DFT results

1. Pt3Pd5Te12 (Pm): PBEsol mean interatomic distance between platinum and its 6 nearest neighbouring atoms 2.665 Å, mean interatomic distance between palladium and its 6 nearest neighbouring atoms 2.676 Å
2. Pt4NiSc (Cmmm): r²SCAN mean interatomic distance between platinum and its 6 nearest neighbouring atoms 2.626 Å
3. Pt3TiSe8 (P2/m): r2SCAN+D3(BJ) mean interatomic distance between platinum and its 6 nearest neighbouring atoms 2.513 Å
4. PtCoWTiSi4 (Cm): r²SCAN mean interatomic distance between platinum and its 6 nearest neighbouring atoms 2.508 Å, mean interatomic distance between cobalt and its 6 nearest neighbouring atoms 2.377 Å
5. PtSnZrSe3Te3 (Cm): rVV10 mean interatomic distance between platinum and its 6 nearest neighbouring atoms 2.641 Å, mean interatomic distance between tin and its 6 nearest neighbouring atoms 2.830 Å